Simulation summary

HSE06 predicts that rhombohedral NiGeO₃ (space group No. 148) (lattice fixed to that of NiTiO₃) has a largest atomic spin magnetic moment of 1.747 Bohr magnetons.